Computed values

- Rh2Pd2Be3Al (P4/mmm): r2SCAN ρ 8.52 g/cm3, energy of cohesion 5.04 eV atom⁻¹, DOS at the Fermi level 0.159 per eV per atom